Simulation summary

compound  space group  functional  result
AuPd3S4  P42/m, #84  r2SCAN  magnetization M 0.00 μB/atom
AsB  P-6m2, #187  HSE06  E_f -0.01 eV/atom
full-Heusler Co2FeSi  -  r2SCAN  cell volume per atom 11.0 Å^3/atom
Hf29MnN40  Cm, #8  r2SCAN  E_f -1.78 eV/atom